r²SCAN gives YCuSi (yttrium copper silicide) (P63/mmc) a unscreened plasma energy of free electrons of 2.87 eV, a least unscreened plasma energy over polarisations of 2.14 eV, a lowest plasmon of 15.03 eV, a plasmonic quality −ε1/ε2 at 633 nm of 0.63, a sunlight absorbed by an opaque piece of 46 % and a daylight through a 10 nm film of 47 %.

r2SCAN shifted to the HSE06 gap predicts that YAgMgF6 (P42nm) has an onset of direct absorption at 1 per μm of 5.87 eV, a calculated onset above band gap of 0.94 eV, an onset of direct absorption at 10 per μm of 8.28 eV, a direct absorption at 589 nm of 0.00 per μm and an efficiency of an ideal solar cell 0.5 μm thick by direct absorption of 0.0 %.

r²SCAN predicts that V3Te (vanadium telluride) (Pm-3n) has a colour CIELAB (L*) of 84, a colour CIELAB (a*) of 1, a colour CIELAB (b*) of 0.00 and a colour CIELAB (C*) of 1.

r²SCAN gives Ta3P6TeO24 (R3) a field gradient Vzz (Te) of -6.72 ×10²¹ V/m² and a field gradient's asymmetry (Te) of 0.00.